{"compound": "calcium zinc silver silicide (CaZnAgSi₂)", "space_group": "I4̄m2, tetragonal", "method": "PET-OMAD-S (machine-learned potential)", "B0 [GPa]": 81}
{"compound": "IrRh₂Te₃S₆", "space_group": "C2/m, monoclinic", "method": "PET-OMAD-S (machine-learned potential)", "B0 [GPa]": 96}
{"compound": "intermetallic HfZnCuAl", "space_group": "F4̄3m, cubic", "method": "HSE", "B0 [GPa]": 121}
{"compound": "ZrPt2Ni", "space_group": "P4/mmm", "method": "HSE", "B0 [GPa]": 224}
{"compound": "B₆N₂P₂SbAs", "space_group": "P1, triclinic", "method": "PET-MAD-S 1.6 (machine-learned potential)", "B0 [GPa]": 156}
{"compound": "cesium thallium fluoride (Cs₄TlF₅)", "space_group": "I4, tetragonal", "method": "PET-MAD-S 1.6 (machine-learned potential)", "B0 [GPa]": 23}
{"compound": "CuAl₃P₂Se₂", "space_group": "P4̄m2, tetragonal", "method": "PET-OMat-S+D3(BJ) (machine-learned potential)", "B0 [GPa]": 80}
{"compound": "scandium titanium platinum nitride (Sc₂TiPtN)", "space_group": "P4/mmm, tetragonal", "method": "GGA-PBEsol", "B0 [GPa]": 161}
{"compound": "Li₂SiSSe₂", "space_group": "Imm2, orthorhombic", "method": "LC-ωPBE", "B0 [GPa]": 41}
{"compound": "GaAlSb2", "space_group": "Pmm2", "method": "GGA-PBEsol", "B0 [GPa]": 53}
{"compound": "tantalum niobium vanadium nitride (Ta₃NbVN₅)", "space_group": "P3m1, trigonal", "method": "MACE-MPA-0 (machine-learned potential)", "B0 [GPa]": 331}
{"compound": "dipalladium silicide", "space_group": "Immm, orthorhombic", "method": "GGA-PBEsol", "B0 [GPa]": 188}
{"compound": "sodium barium strontium arsenide (Na₄Ba₃SrAs₄)", "space_group": "P4̄3m, cubic", "method": "GGA-PBEsol", "B0 [GPa]": 29}
{"compound": "calcium cadmium iodide (Ca₂CdI₆)", "space_group": "P3̄1m, trigonal", "method": "DFT-LDA", "B0 [GPa]": 16}
{"compound": "cesium cadmium arsenide (CsCdAs)", "space_group": "P4/nmm, tetragonal", "method": "PET-MAD-S 1.6 (machine-learned potential)", "B0 [GPa]": 20}
{"compound": "nickel gallium oxide", "space_group": "P3̄m1, trigonal", "method": "r2SCAN+rVV10", "B0 [GPa]": 119}
{"compound": "PbSiGe₂", "space_group": "Pmm2, orthorhombic", "method": "GGA-PBEsol", "B0 [GPa]": 56}
{"compound": "Sr4ZnCdBi4", "space_group": "Cm", "method": "SevenNet-l3i5+D3(BJ) (machine-learned potential)", "remark": "doubtful: it relaxed to a cell whose proportions differ from the given one's by over 8%", "B0 [GPa]": 29}
{"compound": "intermetallic Re₂CoZn", "space_group": "P4mm, tetragonal", "method": "PET-OMat-S (machine-learned potential)", "B0 [GPa]": 213}
{"compound": "Ba₃Sb₂S₄Te₂", "space_group": "R3̄m, rhombohedral", "method": "rVV10", "B0 [GPa]": 40}
{"compound": "Y4Rh4PbSi3", "space_group": "I4mm", "method": "GGA-PBEsol", "B0 [GPa]": 106}
{"compound": "CoGa", "space_group": "R-3m", "method": "r²SCAN", "B0 [GPa]": 202}
{"compound": "intermetallic Co₂ZnSn", "space_group": "Fm3̄m, cubic", "method": "GGA-PBEsol", "B0 [GPa]": 176}
{"compound": "half-Heusler VCoSn", "space_group": "F-43m", "method": "DFT-LDA", "B0 [GPa]": 178}
{"compound": "hexagonal niobium diboride", "method": "PET-OMAD-S (machine-learned potential)", "B0 [GPa]": 253}
{"compound": "vanadium ruthenium nitride (V₃RuN)", "space_group": "Pm3̄m, cubic", "method": "GGA-PBEsol", "B0 [GPa]": 274}
{"compound": "Sc2Mn2Ni3Ru", "space_group": "Fmmm", "method": "GGA-PBEsol", "B0 [GPa]": 149}
{"compound": "GaAlAsBi", "space_group": "R3m", "method": "PET-OMat-S (machine-learned potential)", "B0 [GPa]": 46}
{"compound": "Pb₃ZnSTe₃", "space_group": "R3m, rhombohedral", "method": "HSE", "B0 [GPa]": 27}
{"compound": "Na₂RhO₂F", "space_group": "P3̄m1, trigonal", "method": "GGA-PBEsol", "B0 [GPa]": 100}
{"compound": "Cu₂VTe₂S₂", "space_group": "Cmm2, orthorhombic", "method": "rVV10", "B0 [GPa]": 27}
{"compound": "Na₂HgGeTeSSe₂", "space_group": "P1, triclinic", "method": "r²SCAN", "B0 [GPa]": 26}